Simulation summary

When Ge1 Sb1 Sc1 Se5 Sn1 [P3m1] is calculated with rVV10, the density ρ is 5.296 g cm⁻³, the ⟨dNN⟩ is 2.818 Å, the unit-cell edge length a is 4.074 Å, the unit-cell parameter c is 16.43 Å, the mean Ge–neighbor distance (6 nearest neighbors) is 2.887 Å and the mean Sn–neighbor distance (6 nearest neighbors) is 3.014 Å. We ran DFT (PBE) on Al7 As2 In1 P6 [C2] and found that its density ρ is 3.001 g cm⁻³, its ⟨dNN⟩ is 2.410 Å, its unit-cell edge length a is 23.13 Å, its cell parameter along the b axis is 5.615 Å, its unit-cell parameter c is 5.616 Å and its β angle of the conventional unit cell is 104.0 deg. We ran DFT (PBEsol) on Mg2 N4 Si1 Sn1 [Pm] and found that its density ρ is 4.239 g cm⁻³, its ⟨dNN⟩ is 1.875 Å, its average Si nearest-neighbor distance is 1.659 Å and its average Sn nearest-neighbor distance is 1.981 Å. We ran DFT (PBEsol) on Al1 Ga1 In2 P4 [Cm] and found that its density ρ is 4.122 g cm⁻³, its ⟨dNN⟩ is 2.404 Å, its unit-cell edge length a is 13.26 Å, its cell parameter along the b axis is 4.001 Å, its unit-cell parameter c is 6.942 Å and its β angle of the conventional unit cell is 99.91 deg. When Ba2 O6 Ti1 Zr1 [P4/mmm] is calculated with DFT (PBEsol), the density ρ is 6.251 g cm⁻³, the ⟨dNN⟩ is 2.173 Å, the mean Ti–neighbor distance (6 nearest neighbors) is 1.994 Å and the mean Zr–neighbor distance (6 nearest neighbors) is 2.081 Å. When Ba3 O9 Sn1 Ti1 Zr1 [Amm2] is calculated with DFT (PBE), the density ρ is 6.330 g cm⁻³, the ⟨dNN⟩ is 2.204 Å, the unit-cell edge length a is 4.163 Å, the cell parameter along the b axis is 5.846 Å, the unit-cell parameter c is 17.54 Å and the mean Ti–neighbor distance (6 nearest neighbors) is 2.025 Å. When Ag1 Li3 [Pm-3m] is calculated with DFT (PBEsol), the density ρ is 3.252 g cm⁻³, the ⟨dNN⟩ is 2.853 Å, the unit-cell edge length a is 4.035 Å, the mean Li–neighbor distance (12 nearest neighbors) is 2.853 Å and the mean Ag–neighbor distance (12 nearest neighbors) is 2.853 Å. When Bi1 Sb1 [Pm-3m] is calculated with DFT (PBEsol), the density ρ is 9.769 g cm⁻³, the ⟨dNN⟩ is 3.318 Å, the mean Sb–neighbor distance (8 nearest neighbors) is 3.318 Å and the mean Bi–neighbor distance (8 nearest neighbors) is 3.318 Å. Experiment gives Bi1 Sb1 (R-3m) a density of 8.392 g/cm³ (284.15 K, specific gravity of Bi-Sb alloy). We ran DFT (PBEsol) on C6 Ge1 Pb2 Si3 [P31m] and found that its density ρ is 6.897 g cm⁻³, its ⟨dNN⟩ is 1.954 Å, its unit-cell edge length a is 5.718 Å, its unit-cell parameter c is 5.471 Å, its mean Ge–neighbor distance (4 nearest neighbors) is 1.949 Å and its mean Pb–neighbor distance (4 nearest neighbors) is 2.202 Å. When As7 S12 Sb1 [Pm] is calculated with PBE+D3(BJ), the density ρ is 4.052 g cm⁻³, the ⟨dNN⟩ is 2.340 Å, the unit-cell edge length a is 10.54 Å, the cell parameter along the b axis is 3.590 Å, the unit-cell parameter c is 11.16 Å and the β angle of the conventional unit cell is 90.30 deg. We ran DFT (PBE) on Ge4TeSe3 [R3m] and found that its density ρ is 5.428 g cm⁻³, its ⟨dNN⟩ is 2.685 Å, its unit-cell edge length a is 8.092 Å, its unit-cell parameter c is 10.60 Å, its mean Te–neighbor distance (3 nearest neighbors) is 2.845 Å and its mean Se–neighbor distance (3 nearest neighbors) is 2.669 Å. We ran DFT (r2SCAN) on TaGeSi [Cm] and found that its density ρ is 10.20 g cm⁻³, its ⟨dNN⟩ is 2.705 Å, its unit-cell edge length a is 8.942 Å, its cell parameter along the b axis is 3.318 Å, its unit-cell parameter c is 12.99 Å and its β angle of the conventional unit cell is 107.8 deg. When Sc3InN4 [Pm-3m] is calculated with DFT (r2SCAN), the density ρ is 5.377 g cm⁻³, the ⟨dNN⟩ is 2.277 Å, the unit-cell edge length a is 4.553 Å, the mean In–neighbor distance (6 nearest neighbors) is 2.277 Å and the mean Sc–neighbor distance (6 nearest neighbors) is 2.277 Å. We ran DFT (PBEsol) on Ir3 Ru1 Si8 [Cmmm] and found that its density ρ is 8.236 g cm⁻³, its ⟨dNN⟩ is 2.442 Å, its unit-cell edge length a is 8.007 Å, its cell parameter along the b axis is 11.36 Å, its unit-cell parameter c is 4.001 Å and its mean Ir–neighbor distance (8 nearest neighbors) is 2.460 Å. We ran DFT (PBEsol) on Ga2YInAl2N6 [Cm] and found that its density ρ is 6.394 g cm⁻³, its ⟨dNN⟩ is 2.104 Å, its unit-cell edge length a is 16.05 Å, its cell parameter along the b axis is 3.098 Å, its unit-cell parameter c is 5.320 Å and its β angle of the conventional unit cell is 109.2 deg. We ran DFT (PBEsol) on Ca1 Sn3 Te4 [Pm-3m] and found that its density ρ is 6.023 g cm⁻³, its ⟨dNN⟩ is 3.150 Å, its unit-cell edge length a is 6.299 Å, its mean Sn–neighbor distance (6 nearest neighbors) is 3.150 Å and its mean Ca–neighbor distance (6 nearest neighbors) is 3.150 Å. We ran DFT (PBEsol) on ordered Al0.75Ga0.25N [P3m1] and found that its density ρ is 4.013 g cm⁻³, its ⟨dNN⟩ is 1.903 Å, its unit-cell edge length a is 3.130 Å, its unit-cell parameter c is 10.08 Å, its mean Al–neighbor distance (4 nearest neighbors) is 1.899 Å and its mean Ga–neighbor distance (4 nearest neighbors) is 1.934 Å. We ran DFT (PBEsol) on Al2 In2 S1 Se5 [C2] and found that its density ρ is 5.309 g cm⁻³, its ⟨dNN⟩ is 2.538 Å, its unit-cell edge length a is 11.45 Å, its cell parameter along the b axis is 6.596 Å, its unit-cell parameter c is 6.992 Å and its β angle of the conventional unit cell is 122.7 deg. We ran PBE+D3(BJ) on Mo3 S16 Sn1 W4 [P-6m2] and found that its density ρ is 6.371 g cm⁻³, its ⟨dNN⟩ is 2.420 Å, its unit-cell edge length a is 6.444 Å, its unit-cell parameter c is 11.99 Å, its mean Mo–neighbor distance (6 nearest neighbors) is 2.410 Å and its mean Sn–neighbor distance (6 nearest neighbors) is 2.522 Å. We ran DFT (PBE) on Al2 B1 Ga1 In4 Sb8 [Cm] and found that its density ρ is 5.153 g cm⁻³, its ⟨dNN⟩ is 2.623 Å, its unit-cell edge length a is 15.46 Å, its cell parameter along the b axis is 8.925 Å, its unit-cell parameter c is 8.955 Å and its β angle of the conventional unit cell is 125.1 deg. We ran DFT (r2SCAN) on Na2TaNbO6 [R3] and found that its density ρ is 5.813 g cm⁻³, its ⟨dNN⟩ is 2.006 Å, its unit-cell edge length a is 5.481 Å, its unit-cell parameter c is 13.70 Å and its mean Na–neighbor distance (6 nearest neighbors) is 2.465 Å. We ran DFT (PBEsol) on Ga2 O6 Sc1 Y1 [R3] and found that its density ρ is 5.476 g cm⁻³, its ⟨dNN⟩ is 2.009 Å, its unit-cell edge length a is 5.263 Å, its unit-cell parameter c is 14.01 Å, its mean Y–neighbor distance (6 nearest neighbors) is 2.277 Å and its mean Sc–neighbor distance (6 nearest neighbors) is 2.096 Å. We ran DFT (r2SCAN) on As4 Hg3 Na4 Zn1 [I-42m] and found that its density ρ is 6.369 g cm⁻³, its ⟨dNN⟩ is 2.809 Å, its unit-cell edge length a is 6.200 Å, its unit-cell parameter c is 14.36 Å, its mean Zn–neighbor distance (4 nearest neighbors) is 2.647 Å and its mean Hg–neighbor distance (4 nearest neighbors) is 2.813 Å. We ran DFT (PBE) on ordered Sc0.75Al0.25N [Pm-3m] and found that its density ρ is 4.161 g cm⁻³, its ⟨dNN⟩ is 2.215 Å, its unit-cell edge length a is 4.430 Å, its mean Sc–neighbor distance (6 nearest neighbors) is 2.215 Å and its mean Al–neighbor distance (6 nearest neighbors) is 2.215 Å.